{"formula": "orthorhombic La5N4F", "sg": "Immm, no. 71", "case": "neutral V(N) defect", "xc": "r2SCAN", "change in total cell magnetization due to one vacancy [Bohr magnetons]": 0.00}
{"formula": "hexagonal Pt3Zr7", "sg": "P63mc, no. 186", "case": "neutral V(Pt) defect", "xc": "r2SCAN", "change in total cell magnetization due to one vacancy [Bohr magnetons]": 0.00}
{"formula": "MnIr2", "sg": "C2/m", "case": "neutral Mn vacancy", "xc": "r2SCAN", "change in total cell magnetization due to one vacancy [Bohr magnetons]": 3.71}
{"formula": "olivine-type Mg2SiSe4", "case": "neutral V(Se) defect", "xc": "r2SCAN", "change in total cell magnetization due to one vacancy [Bohr magnetons]": 0.00}
{"formula": "monoclinic Zn2CdS3", "sg": "Cc, no. 9", "case": "neutral V(Zn) defect", "xc": "r2SCAN", "change in total cell magnetization due to one vacancy [Bohr magnetons]": 0.00}
{"formula": "tetragonal Sn2InI5", "sg": "I4/mcm, no. 140", "case": "neutral V(I) defect", "xc": "r2SCAN+rVV10", "change in total cell magnetization due to one vacancy [Bohr magnetons]": 0.00}
{"formula": "rhombohedral NiCaO2", "sg": "R-3m, no. 166", "case": "neutral V(O) defect", "xc": "r2SCAN+U", "change in total cell magnetization due to one vacancy [Bohr magnetons]": 0.00}
{"formula": "orthorhombic Sc2CaO4", "sg": "Pnma, no. 62", "case": "neutral V(O) defect", "xc": "r2SCAN", "change in total cell magnetization due to one vacancy [Bohr magnetons]": 0.00}
{"formula": "orthorhombic Zn5K2As4", "sg": "Cmcm, no. 63", "case": "neutral V(Zn) defect", "xc": "r2SCAN", "change in total cell magnetization due to one vacancy [Bohr magnetons]": 0.00}
{"formula": "rhombohedral Zr6ON", "sg": "R32, no. 155", "case": "neutral V(N) defect", "xc": "r2SCAN", "change in total cell magnetization due to one vacancy [Bohr magnetons]": 0.00}
{"formula": "trigonal Ru2CuO6", "sg": "P321, no. 150", "case": "neutral V(O) defect", "xc": "r2SCAN", "change in total cell magnetization due to one vacancy [Bohr magnetons]": -1.81}
{"formula": "triclinic Co3Ca5Si4O16", "sg": "P-1, no. 2", "case": "neutral V(O) defect", "xc": "r2SCAN", "change in total cell magnetization due to one vacancy [Bohr magnetons]": 0.00}
{"formula": "monoclinic ordered AgTe0.5Se0.5", "sg": "Cm, no. 8", "case": "neutral V(Te) defect", "xc": "r2SCAN+rVV10", "change in total cell magnetization due to one vacancy [Bohr magnetons]": 0.00}
{"formula": "tetragonal ordered Mg0.5Cd0.5Se", "sg": "P-4m2, no. 115", "case": "neutral V(Se) defect", "xc": "r2SCAN+rVV10", "change in total cell magnetization due to one vacancy [Bohr magnetons]": 0.00}
{"formula": "orthorhombic Rh6VTi5", "sg": "Immm, no. 71", "case": "neutral Va(Rh) defect", "xc": "LDA", "change in total cell magnetization due to one vacancy [Bohr magnetons]": 0.00}
{"formula": "2H-AlCuO2", "case": "neutral V(O) defect", "xc": "r2SCAN", "change in total cell magnetization due to one vacancy [Bohr magnetons]": 0.00}
{"formula": "orthorhombic Cu2Tl2GeTe4", "sg": "Fmm2, no. 42", "case": "neutral V(Cu) defect", "xc": "r2SCAN", "change in total cell magnetization due to one vacancy [Bohr magnetons]": 0.00}
{"formula": "tetragonal InTlTe2", "sg": "I4/mcm, no. 140", "case": "neutral V(Tl) defect", "xc": "r2SCAN+rVV10", "change in total cell magnetization due to one vacancy [Bohr magnetons]": 0.00}
{"formula": "La3AlTe6", "sg": "Cmc21", "case": "neutral La vacancy", "xc": "r2SCAN+rVV10", "change in total cell magnetization due to one vacancy [Bohr magnetons]": 0.00}
{"formula": "zircon-type YAsO4", "sg": "I41/amd", "case": "neutral O vacancy", "xc": "HSE06", "change in total cell magnetization due to one vacancy [Bohr magnetons]": 0.00}
{"formula": "trigonal Hf2YN3", "sg": "P-3m1, no. 164", "case": "neutral V(N) defect", "xc": "r2SCAN", "change in total cell magnetization due to one vacancy [Bohr magnetons]": 0.00}
{"formula": "tetragonal CuRbO", "sg": "I4/mmm, no. 139", "case": "neutral V(O) defect", "xc": "r2SCAN", "change in total cell magnetization due to one vacancy [Bohr magnetons]": 0.00}
{"formula": "monoclinic Y4N2Te2S", "sg": "C2/m, no. 12", "case": "neutral V(N) defect", "xc": "r2SCAN", "change in total cell magnetization due to one vacancy [Bohr magnetons]": 0.00}
{"formula": "tetragonal Al2BiSe4", "sg": "P4/nnc, no. 126", "case": "neutral V(Se) defect", "xc": "r2SCAN", "change in total cell magnetization due to one vacancy [Bohr magnetons]": 0.00}